Calculated properties

TaNb$_{2}$Zr$_{3}$Ge$_{4}$ (space group P2/m, No. 10) by MS-PBEl (remark: doubtful: it includes the strain energy of another functional's geometry) -> energy of mixing from Zr5TaGe4 and Nb5TaGe4 in the P4/m structure -8.336 meV/atom
ZrNb4TaGe4 (space group P4/m) by DFT (PBEsol) -> energy of mixing from Zr5TaGe4 and Nb5TaGe4 in the P4/m structure 9.294 meV/atom